DFT results

## ZnCd3Mg2S6 (space group P3m1, #156), indium incorporated on the cadmium sublattice (site 1 of 3), 1-in-12 replacement
DFT-r2SCAN results
substitutional energy: 1.25 eV

## Al2ZnY8 (space group P-1, #2), strontium incorporated on the yttrium sublattice (next to 2 Al, 10 Y and 1 Zn), 1-in-24 replacement
r²SCAN+SOC results
remark: doubtful: it includes the strain energy of another functional's geometry
substitutional energy: 0.70 eV

## D022 Al3Nb, hafnium incorporated on the aluminum sublattice (site 1 of 2), 1-in-27 replacement
MACE-MPA-0 (machine-learned potential) results
substitutional energy: 1.25 eV

## Sn2GeSi9 (space group P1, #1), indium incorporated on the tin sublattice (next to 2 Ge and 2 Si), 1-in-4 replacement
SG4 results
remark: doubtful: it includes the strain energy of another functional's geometry
substitutional energy: 0.47 eV

## D022 TiAl3 (space group I4/mmm), Sb substituting for Al (site 1 of 2), 1 in 27
DFT-HSE06 results
substitutional energy: 0.50 eV

## CoIrW2 (space group P4/mmm, #123), iron incorporated on the cobalt sublattice, 1-in-8 replacement
r²SCAN+rVV10 results
substitutional energy: 0.58 eV

## Bi2Ba5O2 (space group P4/mmm, #123), arsenic incorporated on the bismuth sublattice (12-fold site), 1-in-8 replacement
DFT-HSE06 results
remark: doubtful: it includes the strain energy of another functional's geometry
substitutional energy: 0.24 eV

## Al2ZnTe4 (space group P-42m, #111), nickel incorporated on the aluminum sublattice, 1-in-8 replacement
r²SCAN+rVV10 results
remark: doubtful: it includes the strain energy of another functional's geometry
substitutional energy: 2.16 eV

## HgSrO2 (space group R-3m, #166), indium incorporated on the mercury sublattice, 1-in-7 replacement
DFT-PBEsol results
substitutional energy: 0.25 eV

## ScGe (space group C2/c), Sn substituting for Ge, 1 in 14
DFT-PBEsol results
substitutional energy: 0.70 eV

## V2NiSe6 (space group C2/m, #12), sulfur incorporated on the selenium sublattice (site 2 of 3), 1-in-18 replacement
PET-MAD-S 1.6 (machine-learned potential) results
remark: doubtful: it includes the strain energy of another functional's geometry
substitutional energy: -0.29 eV

## Al6Ag5 (space group C2/m, #12), cadmium incorporated on the aluminum sublattice (next to 2 Ag and 10 Al), 1-in-18 replacement
PET-MAD-S 1.6 (machine-learned potential) results
substitutional energy: 0.42 eV

## Zr2Ti3NbN6 (space group P3m1), Sn substituting for Zr (site 1 of 2), 1 in 8
DFT-PBEsol results
substitutional energy: 6.32 eV

## ordered Cd0.375Zn0.625O (space group P3m1, #156), nickel incorporated on the zinc sublattice (site 5 of 5), 1-in-15 replacement
DFT-HSE06 results
remark: doubtful: it includes the strain energy of another functional's geometry
substitutional energy: 1.63 eV

## Sr2AuAg3Al4 (space group C222), In substituting for Al (site 2 of 3), 1 in 12
DFT-PBEsol results
substitutional energy: -0.03 eV

## ZnIn2S2Se2 (space group P1), P substituting for Se (site 2 of 2), 1 in 10
PET-OMat-S (machine-learned potential) results
substitutional energy: 1.81 eV

## SrCa7 (space group Fm-3m), Ba substituting for Sr, 1 in 4
DFT-PBEsol results
substitutional energy: 0.08 eV

## In9Y2La (space group P4/mmm, #123), tantalum incorporated on the yttrium sublattice, 1-in-4 replacement
SCAN+rVV10 results
remark: doubtful: it includes the strain energy of another functional's geometry
substitutional energy: 3.70 eV

## TaTl3S4 (space group I-43m, #217), lead incorporated on the thallium sublattice, 1-in-12 replacement
DFT-HSE06 results
remark: doubtful: it includes the strain energy of another functional's geometry
substitutional energy: 1.54 eV

## stannite ZnCu2GeTe4, tantalum incorporated on the zinc sublattice, 1-in-4 replacement
DFT-HSE06 results
substitutional energy: 2.31 eV

## CuBaAs (space group P213, #198), potassium incorporated on the barium sublattice, 1-in-16 replacement
r²SCAN+rVV10 results
substitutional energy: 1.66 eV

## Sr3Au2Rh2Ge4 (space group C2/m), Ir substituting for Rh, 1 in 6
TM results
remark: doubtful: it includes the strain energy of another functional's geometry
substitutional energy: 0.30 eV

## AuRb4ICl2 (space group P2/m, #10), sulfur incorporated on the chlorine sublattice (site 2 of 2), 1-in-8 replacement
r²SCAN+D3(BJ) results
remark: doubtful: it includes the strain energy of another functional's geometry
substitutional energy: 3.30 eV

## half-Heusler RhScTe, ruthenium incorporated on the rhodium sublattice, 1-in-8 replacement
DFT-HSE06 results
remark: doubtful: it includes the strain energy of another functional's geometry
substitutional energy: 1.54 eV